{"formula": "ZnS", "sg": "P3m1", "case": "conduction-band electrons", "xc": "r2SCAN with spin–orbit coupling", "peak thermoelectric power factor per relaxation time at 300 K [×10¹⁰ W/(m K² s)]": 1.5, "peak thermoelectric power factor per relaxation time at 600 K [×10¹⁰ W/(m K² s)]": 4.6, "peak thermoelectric power factor per relaxation time at 900 K [×10¹⁰ W/(m K² s)]": 8.2}
{"formula": "SnO", "sg": "Pmn2_1", "case": "Cu_i, at the defect's most favorable μ limit", "xc": "r2SCAN+rVV10 with HSE06 band edges", "remark": "further charges may be stable", "defect formation energy at the valence band maximum (q = +1) [eV]": -0.17}
{"formula": "Ba2SrTe3", "sg": "P-3m1", "case": "hole transport", "xc": "r2SCAN with spin–orbit coupling", "peak thermoelectric power factor per relaxation time at 600 K [×10¹⁰ W/(m K² s)]": 17, "peak thermoelectric power factor per relaxation time at 900 K [×10¹⁰ W/(m K² s)]": 29}
{"formula": "Nb5Au4Si4", "sg": "I4/m", "xc": "r²SCAN", "main component Vzz of the EFG tensor at Au [×10²¹ V/m²]": -8.23, "quadrupole asymmetry parameter for gold": 0.04, "size of the Au NMR quadrupolar coupling CQ [MHz]": 109, "highest zero-field quadrupole resonance frequency of the Au nuclei [MHz]": 54.4, "quadrupole asymmetry parameter for silicon": 0.73}
{"formula": "Co3O2F4", "sg": "P2_1/c", "xc": "r2SCAN+U shifted to the HSE06 gap", "lowest photon energy with direct absorption coefficient α_dir ≥ 10 μm⁻¹ [eV]": 2.54}
{"formula": "PtAl4B", "sg": "I4_1/amd", "xc": "r²SCAN", "main component Vzz of the EFG tensor at Pt [×10²¹ V/m²]": 5.75, "quadrupole asymmetry parameter for platinum": 0.00}
{"formula": "Ruddlesden-Popper Sr2HfO4", "sg": "I4/mmm", "case": "interstitial O, in the growth that favours it most", "xc": "r2SCAN with HSE06 band edges", "remark": "further charges may be stable; The perfect crystal gains by a distortion that a defect or a carrier set off in another calculation, so it is probably unstable at 0 K, and these numbers are for the undistorted form", "formation energy with the Fermi level at midgap [eV]": 0.28}
{"formula": "C3H8Cl5N2NaO2Os", "sg": "P-1", "xc": "r2SCAN+rVV10", "main component Vzz of the EFG tensor at Os [×10²¹ V/m²]": 42.4, "quadrupole asymmetry parameter for osmium": 0.33}